{"compound": "non-crystalline As₄₁Te₅₉ (at.%)", "method": "r2SCAN+rVV10", "remark": "a learned potential made the glass", "harmonic heat capacity (500 K) [J/(g K)]": 0.233, "harmonic heat capacity (600 K) [J/(g K)]": 0.233}
{"compound": "non-crystalline TiO₂–Bi₂O₃–PbO (72.2 mol% TiO₂, 11.1 mol% Bi₂O₃, 16.7 mol% PbO)", "method": "r2SCAN+rVV10", "remark": "a learned potential made the glass", "harmonic heat capacity (100 K) [J/(g K)]": 0.176, "harmonic heat capacity (150 K) [J/(g K)]": 0.257, "harmonic heat capacity (200 K) [J/(g K)]": 0.319, "harmonic heat capacity (250 K) [J/(g K)]": 0.365, "harmonic heat capacity (300 K) [J/(g K)]": 0.399, "harmonic heat capacity (400 K) [J/(g K)]": 0.442}
{"compound": "amorphous Zn75Si25 oxide", "method": "r2SCAN+rVV10", "remark": "a learned potential made the glass", "harmonic heat capacity (100 K) [J/(g K)]": 0.250, "harmonic heat capacity (150 K) [J/(g K)]": 0.354, "harmonic heat capacity (200 K) [J/(g K)]": 0.434, "harmonic heat capacity (250 K) [J/(g K)]": 0.495, "harmonic heat capacity (300 K) [J/(g K)]": 0.542, "harmonic heat capacity (400 K) [J/(g K)]": 0.605}
{"compound": "non-crystalline B₄₄C₅₆ (at.%, 2.977 g/cc)", "method": "r2SCAN+rVV10", "remark": "a learned potential made the glass; the glass is under strong stress", "harmonic heat capacity (100 K) [J/(g K)]": 0.101, "harmonic heat capacity (150 K) [J/(g K)]": 0.262, "harmonic heat capacity (200 K) [J/(g K)]": 0.457, "harmonic heat capacity (250 K) [J/(g K)]": 0.659, "harmonic heat capacity (300 K) [J/(g K)]": 0.851, "harmonic heat capacity (400 K) [J/(g K)]": 1.18}
{"compound": "an amorphous solid of 30.0% CaO, 10.0% Al2O3, 60.0% SiO2 by moles", "method": "r2SCAN+rVV10", "remark": "a learned potential made the glass", "harmonic heat capacity (500 K) [J/(g K)]": 0.939, "harmonic heat capacity (600 K) [J/(g K)]": 0.991}
{"compound": "non-crystalline B₃₅C₅₆H₉ (2.450 g/cc)", "method": "r2SCAN+rVV10", "remark": "a learned potential made the glass", "harmonic heat capacity (500 K) [J/(g K)]": 1.50, "harmonic heat capacity (600 K) [J/(g K)]": 1.68}
{"compound": "non-crystalline As₁₉Sb₅₀S₃₁ (at.%)", "method": "r2SCAN+rVV10", "remark": "a learned potential made the glass", "harmonic heat capacity (100 K) [J/(g K)]": 0.204, "harmonic heat capacity (150 K) [J/(g K)]": 0.243, "harmonic heat capacity (200 K) [J/(g K)]": 0.262, "harmonic heat capacity (250 K) [J/(g K)]": 0.272, "harmonic heat capacity (300 K) [J/(g K)]": 0.278, "harmonic heat capacity (400 K) [J/(g K)]": 0.284}
{"compound": "amorphous Hf64Al36 oxynitride with 21% N", "method": "r2SCAN+rVV10", "remark": "a learned potential made the glass", "harmonic heat capacity (100 K) [J/(g K)]": 0.123, "harmonic heat capacity (150 K) [J/(g K)]": 0.187, "harmonic heat capacity (200 K) [J/(g K)]": 0.241, "harmonic heat capacity (250 K) [J/(g K)]": 0.284, "harmonic heat capacity (300 K) [J/(g K)]": 0.316, "harmonic heat capacity (400 K) [J/(g K)]": 0.359}
{"compound": "non-crystalline SiO₂–BaO (90 mol% SiO₂, 10 mol% BaO)", "method": "r2SCAN+rVV10", "remark": "a learned potential made the glass", "harmonic heat capacity (100 K) [J/(g K)]": 0.243, "harmonic heat capacity (150 K) [J/(g K)]": 0.367, "harmonic heat capacity (200 K) [J/(g K)]": 0.472, "harmonic heat capacity (250 K) [J/(g K)]": 0.559, "harmonic heat capacity (300 K) [J/(g K)]": 0.633, "harmonic heat capacity (400 K) [J/(g K)]": 0.746}
{"compound": "non-crystalline Ge₈Te₉S₈₃ (at.%)", "method": "r2SCAN+rVV10", "remark": "a learned potential made the glass", "harmonic heat capacity (500 K) [J/(g K)]": 0.542, "harmonic heat capacity (600 K) [J/(g K)]": 0.550}
{"compound": "non-crystalline Al₂O₃–ZrO₂–SiO₂–Li₂O (61.3 mol% Al₂O₃, 16.8 mol% ZrO₂, 15.1 mol% SiO₂, 6.7 mol% Li₂O)", "method": "r2SCAN+rVV10", "remark": "a learned potential made the glass", "harmonic heat capacity (500 K) [J/(g K)]": 0.932, "harmonic heat capacity (600 K) [J/(g K)]": 0.981}
{"compound": "amorphous Si61La39 oxynitride with 20% N", "method": "r2SCAN+rVV10", "remark": "a learned potential made the glass", "harmonic heat capacity (500 K) [J/(g K)]": 0.567, "harmonic heat capacity (600 K) [J/(g K)]": 0.595}
{"compound": "non-crystalline Sn₈Ge₂₈Te₆₄ (at.%)", "method": "r2SCAN+rVV10", "remark": "a learned potential made the glass", "harmonic heat capacity (100 K) [J/(g K)]": 0.181, "harmonic heat capacity (150 K) [J/(g K)]": 0.202, "harmonic heat capacity (200 K) [J/(g K)]": 0.211, "harmonic heat capacity (250 K) [J/(g K)]": 0.215, "harmonic heat capacity (300 K) [J/(g K)]": 0.218, "harmonic heat capacity (400 K) [J/(g K)]": 0.220}
{"compound": "amorphous B50Y32Al18 oxynitride with 20% N", "method": "r2SCAN+rVV10", "remark": "a learned potential made the glass", "harmonic heat capacity (500 K) [J/(g K)]": 0.777, "harmonic heat capacity (600 K) [J/(g K)]": 0.825}
{"compound": "non-crystalline Ge₃₁Sb₃₃S₃₆ (at.%)", "method": "r2SCAN+rVV10", "remark": "a learned potential made the glass", "harmonic heat capacity (500 K) [J/(g K)]": 0.327, "harmonic heat capacity (600 K) [J/(g K)]": 0.330}
{"compound": "non-crystalline Ge₁₃Te₃₂Se₅₅ (at.%)", "method": "r2SCAN+rVV10", "remark": "a learned potential made the glass", "harmonic heat capacity (500 K) [J/(g K)]": 0.262, "harmonic heat capacity (600 K) [J/(g K)]": 0.263}